DFT results

formula & symmetry & case & method & remark & calculated band gap [eV] \\
\hline
In2Mg & I4/mcm & - & optB88-vdW & - & 0.00 \\
Sc2HfPt3 & Immm & - & r²SCAN+SOC & - & 0.00 \\
ZrTe & P63mc & - & HSE06 & doubtful: the gap is so narrow that the bands may be crossed or inverted & 0.14 \\
RbScGeCl6 & P312 & -2.25% biaxial strain in the (10-10) plane, other dimensions held & DSH & - & 6.21 \\
Ca2FeAgO6 & R-3 & - & HSE06 & - & 0.00 \\
CaMg2NBi & P4/mmm & on the lattice of CaMg2NSb & mTASK & - & 0.93 \\
CaPt2GaGe & I4mm & - & HSE06 & - & 0.00 \\
TiNbVW & F-43m & -1.5% equibiaxial strain in (001) & HSE06 & - & 0.00 \\